Compound; Space group; Theory; Remark; Result
PdPt2Sb2; R-3m; AM05; -; "elastic constant C33 209.1 GPa; elastic constant C44 52.05 GPa; Poisson's ratio (Hill average) 0.408; longitudinal speed of sound in a polycrystal 3.742 km/s; transverse speed of sound in a polycrystal 1.478 km/s; elastic Debye temperature 184.7 K"
Ti4GaSiN2; P-6m2; GGA-PBEsol; -; "elastic constant C33 323.5 GPa; elastic constant C44 143.6 GPa; Poisson's ratio (Hill average) 0.239; longitudinal speed of sound in a polycrystal 7.936 km/s; transverse speed of sound in a polycrystal 4.649 km/s; elastic Debye temperature 663.9 K"
ZnIr2Sn2; P-3m1; HSE; -; "elastic constant C33 300.7 GPa; elastic constant C44 67.85 GPa; Poisson's ratio (Hill average) 0.332; longitudinal speed of sound in a polycrystal 4.401 km/s; transverse speed of sound in a polycrystal 2.209 km/s; elastic Debye temperature 281.4 K"
Z-phase TaCrN; -; GGA-PBEsol; -; "elastic constant C33 552.9 GPa; elastic constant C44 137.5 GPa; Poisson's ratio (Hill average) 0.258; longitudinal speed of sound in a polycrystal 6.754 km/s; transverse speed of sound in a polycrystal 3.859 km/s; elastic Debye temperature 576.4 K"
CsCdSbCl6; P312; GGA-PBEsol; -; "elastic constant C33 14.24 GPa; elastic constant C44 5.72 GPa; Poisson's ratio (Hill average) 0.355; longitudinal speed of sound in a polycrystal 2.565 km/s; transverse speed of sound in a polycrystal 1.216 km/s; elastic Debye temperature 124.9 K"
MgCeCo2P2; P-3m1; GGA-PBEsol; -; "elastic constant C33 234.0 GPa; elastic constant C44 91.24 GPa; Poisson's ratio (Hill average) 0.259; longitudinal speed of sound in a polycrystal 6.139 km/s; transverse speed of sound in a polycrystal 3.501 km/s; elastic Debye temperature 474.9 K"
Hf2SnSb3; P-4m2; N12; -; "elastic constant C33 216.8 GPa; elastic constant C44 44.82 GPa; Poisson's ratio (Hill average) 0.277; longitudinal speed of sound in a polycrystal 4.099 km/s; transverse speed of sound in a polycrystal 2.275 km/s; elastic Debye temperature 267.1 K"
Ta2VCo3; R-3m; GGA-PBEsol; -; "elastic constant C33 450.5 GPa; elastic constant C44 101.2 GPa; highest zone-centre vibration of the computed cell 343.7 cm⁻¹; Poisson's ratio (Hill average) 0.289; longitudinal speed of sound in a polycrystal 5.800 km/s; transverse speed of sound in a polycrystal 3.158 km/s"
AlSbSiS; P3m1; rev-vdW-DF2; -; "elastic constant C33 25.83 GPa; elastic constant C44 7.56 GPa; Poisson's ratio (Hill average) 0.255"
MoW2N3; R32; HSE12s; -; "elastic constant C33 812.7 GPa; elastic constant C44 151.8 GPa; Poisson's ratio (Hill average) 0.294; longitudinal speed of sound in a polycrystal 7.043 km/s; transverse speed of sound in a polycrystal 3.807 km/s; elastic Debye temperature 589.3 K"
Pb3CGe2; I-4m2; HSE12s; -; "elastic constant C33 80.22 GPa; elastic constant C44 35.73 GPa; Poisson's ratio (Hill average) 0.279; longitudinal speed of sound in a polycrystal 3.378 km/s; transverse speed of sound in a polycrystal 1.869 km/s; elastic Debye temperature 207.3 K"
Sn2GeSi2; R-3m; GGA-PBEsol; -; "elastic constant C33 125.9 GPa; elastic constant C44 29.08 GPa; Poisson's ratio (Hill average) 0.281; Vickers hardness (empirical estimate) 4.567 GPa; longitudinal speed of sound in a polycrystal 4.597 km/s; transverse speed of sound in a polycrystal 2.538 km/s"
HfZrS2Te2; P-3m1; DFT-LDA; -; "elastic constant C33 63.42 GPa; elastic constant C44 19.05 GPa; Poisson's ratio (Hill average) 0.212"
CsGeSbBr6; P312; GGA-PBEsol; -; "elastic constant C33 11.71 GPa; elastic constant C44 4.98 GPa; Poisson's ratio (Hill average) 0.360; longitudinal speed of sound in a polycrystal 2.122 km/s; transverse speed of sound in a polycrystal 0.991 km/s; elastic Debye temperature 97.23 K"
Fr2MoOCl5; I4mm; GGA-PBEsol; -; "elastic constant C33 18.54 GPa; elastic constant C44 6.93 GPa; largest spin moment on one atom 0.443 μB; Poisson's ratio (Hill average) 0.279; longitudinal speed of sound in a polycrystal 2.013 km/s; transverse speed of sound in a polycrystal 1.114 km/s"
Na2HgSnS4; I-4; r²SCAN; -; "elastic constant C33 27.80 GPa; elastic constant C44 15.89 GPa; highest zone-centre vibration of the computed cell 345.4 cm⁻¹; Poisson's ratio (Hill average) 0.377; longitudinal speed of sound in a polycrystal 3.308 km/s; transverse speed of sound in a polycrystal 1.470 km/s"
TiMo3S5Se3; P3m1; rVV10; -; "elastic constant C33 57.42 GPa; elastic constant C44 14.55 GPa; Poisson's ratio (Hill average) 0.236"
calcium magnesium silicide; P6_3mc; GGA-PBEsol; -; "elastic constant C33 62.27 GPa; elastic constant C44 47.73 GPa; Drude plasma energy (mean over directions) 1.514 eV; Drude plasma energy (in the basal plane) 1.597 eV; Drude plasma energy (along c) 1.332 eV; resistivity times mean free path, ρλ (mean over directions) 100.7 10⁻¹⁶ Ω m²"
CaAuZn2Ge; I4mm; GGA-PBEsol; -; "elastic constant C33 136.6 GPa; elastic constant C44 29.52 GPa; Poisson's ratio (Hill average) 0.334; longitudinal speed of sound in a polycrystal 3.916 km/s; transverse speed of sound in a polycrystal 1.954 km/s; elastic Debye temperature 245.1 K"
Zr4Hf4SiGe3; I4mm; GGA-PBEsol; -; "elastic constant C33 283.8 GPa; elastic constant C44 71.18 GPa; Poisson's ratio (Hill average) 0.304; longitudinal speed of sound in a polycrystal 4.659 km/s; transverse speed of sound in a polycrystal 2.471 km/s; elastic Debye temperature 306.9 K"
TiW4; R-3m; GGA-PBEsol; -; "elastic constant C33 409.9 GPa; elastic constant C44 129.9 GPa; Poisson's ratio (Hill average) 0.316; longitudinal speed of sound in a polycrystal 5.079 km/s; transverse speed of sound in a polycrystal 2.633 km/s; elastic Debye temperature 351.4 K"
La2Zr3Zn2; R3m; GGA-PBEsol; -; "elastic constant C33 102.7 GPa; elastic constant C44 24.80 GPa; Poisson's ratio (Hill average) 0.303; longitudinal speed of sound in a polycrystal 3.946 km/s; transverse speed of sound in a polycrystal 2.099 km/s; elastic Debye temperature 243.3 K"
NiZnGe; P4/nmm; GGA-PBEsol; -; "elastic constant C33 242.3 GPa; elastic constant C44 33.37 GPa; Drude plasma energy (mean over directions) 6.090 eV; Drude plasma energy (in the basal plane) 6.054 eV; Drude plasma energy (along c) 6.162 eV; resistivity times mean free path, ρλ (mean over directions) 8.634 10⁻¹⁶ Ω m²"
RhIn2; I4/mcm; r²SCAN; doubtful; "elastic constant C33 225.5 GPa; elastic constant C44 42.53 GPa; Drude plasma energy (mean over directions) 6.101 eV; Drude plasma energy (in the basal plane) 6.673 eV; Drude plasma energy (along c) 4.754 eV; resistivity times mean free path, ρλ (mean over directions) 11.45 10⁻¹⁶ Ω m²"
Zr3C2N; I4/mmm; r²SCAN; -; "elastic constant C33 507.4 GPa; elastic constant C44 176.5 GPa; Poisson's ratio (Hill average) 0.198; longitudinal speed of sound in a polycrystal 8.495 km/s; transverse speed of sound in a polycrystal 5.216 km/s; elastic Debye temperature 733.6 K"
ZrAuGe; P-6m2; HSE; -; "elastic constant C33 174.2 GPa; elastic constant C44 68.66 GPa; highest zone-centre vibration of the computed cell 216.3 cm⁻¹; Poisson's ratio (Hill average) 0.341; longitudinal speed of sound in a polycrystal 4.287 km/s; transverse speed of sound in a polycrystal 2.105 km/s"
KSrP; R-3m; GGA-PBEsol; -; "elastic constant C33 50.71 GPa; elastic constant C44 16.35 GPa; Poisson's ratio (Hill average) 0.283; longitudinal speed of sound in a polycrystal 4.223 km/s; transverse speed of sound in a polycrystal 2.324 km/s; elastic Debye temperature 239.5 K"
Mg2WPt3; P4/mmm; GGA-PBEsol; -; "elastic constant C33 255.4 GPa; elastic constant C44 99.02 GPa; Drude plasma energy (mean over directions) 5.644 eV; Drude plasma energy (in the basal plane) 6.142 eV; Drude plasma energy (along c) 4.483 eV; resistivity times mean free path, ρλ (mean over directions) 12.43 10⁻¹⁶ Ω m²"
NaGaSi; P63/mmc; GGA-PBEsol; -; "elastic constant C33 34.16 GPa; elastic constant C44 11.81 GPa; Poisson's ratio (Hill average) 0.216; longitudinal speed of sound in a polycrystal 4.961 km/s; transverse speed of sound in a polycrystal 2.986 km/s; elastic Debye temperature 349.3 K"
TiRuAl; P-62m; GGA-PBEsol; -; "elastic constant C33 240.3 GPa; elastic constant C44 40.58 GPa; Poisson's ratio (Hill average) 0.392; longitudinal speed of sound in a polycrystal 5.920 km/s; transverse speed of sound in a polycrystal 2.496 km/s; elastic Debye temperature 342.3 K"
Pt4SSe7; P3m1; rVV10; -; "elastic constant C33 41.00 GPa; elastic constant C44 27.48 GPa; Poisson's ratio (Hill average) 0.255"
Be5Hf; P6/mmm; GGA-PBEsol; -; "elastic constant C33 286.5 GPa; elastic constant C44 167.7 GPa; Poisson's ratio (Hill average) 0.152; longitudinal speed of sound in a polycrystal 6.941 km/s; transverse speed of sound in a polycrystal 4.447 km/s; elastic Debye temperature 675.2 K"